AgBa4NaC2O10 in I-42m, No. 121, 12 GPa / DFT-r2SCAN / volume: 13.3 Å³/atom
Ti2VSiC4 in P3m1, No. 156 / DFT-HSE06 / elastic constant C33: 338.1 GPa / elastic constant C44: 44.02 GPa / Poisson's ratio (Hill): 0.340 / isotropic aggregate VP: 8.695 km s⁻¹ / isotropic aggregate VS: 4.287 km s⁻¹ / elastic Debye temperature θD: 629.6 K